{"compound": "WC-type RuB", "system": "N_B, x_N = 25%", "method": "DFT-r2SCAN", "density of states within about 0.4 eV of the Fermi level [states/eV per atom]": 0.382}
{"compound": "HfWCr4", "space_group": "F-43m", "method": "rMS-RPBEl", "density of states within about 0.4 eV of the Fermi level [states/eV per atom]": 0.997}
{"compound": "Ta₂NbCN₂", "space_group": "#156", "system": "Zr_Nb, 1 of 4 replaced", "method": "DFT-PBEsol", "density of states within about 0.4 eV of the Fermi level [states/eV per atom]": 0.435}
{"compound": "Ba3FeSb2O6", "space_group": "P-3m1", "method": "DFT-PBEsol", "remark": "not the ground state", "density of states within about 0.4 eV of the Fermi level [states/eV per atom]": 0.434, "spin polarisation near the Fermi level [%]": -53.79, "largest spin moment on one atom [μB]": 3.504}
{"compound": "Ni₂As", "space_group": "#225", "method": "DFT (LDA)", "density of states within about 0.4 eV of the Fermi level [states/eV per atom]": 0.803}
{"compound": "Ti₅VC₃", "space_group": "#65", "method": "r2SCAN+SOC", "density of states within about 0.4 eV of the Fermi level [states/eV per atom]": 0.592}
{"compound": "Au₂Ga₂Sb", "space_group": "#194", "system": "Sb_Au[0], supercell of 30 atoms", "method": "DFT-HSE06", "density of states within about 0.4 eV of the Fermi level [states/eV per atom]": 0.304}
{"compound": "Ti₂CuAl₃", "space_group": "#156", "system": "Al_Ti[0] (next to 3 Al, 3 Cu and 6 Ti), supercell of 24 atoms", "method": "DFT (LDA)", "density of states within about 0.4 eV of the Fermi level [states/eV per atom]": 0.702}